Computed values

crystal & space group & case & theory & remark & result \\
\hline
sodium hexafluorophosphate (NaPF$_6$) & No. 225 & - & DFT-PBEsol & - & bulk modulus K 22 GPa \\
germanium selenide (GeSe) & - & sheet, in-plane ε$_{xx}$ = ε$_{yy}$ = -0.8% & MS2 & - & electron affinity (EA) 3.33 eV \\
GaIn$_3$O$_6$ & No. 146 & biaxially strained by +1.6% in the (10$\bar{1}$0) plane & DFT-PBE & doubtful & hole effective mass (harmonic mean over directions) 1.495 mₑ \\
C$_2$GeSi$_2$Sn & No. 44 & - & DFT-PBEsol & - & ΔH$_f$ 0.33 eV atom⁻¹ \\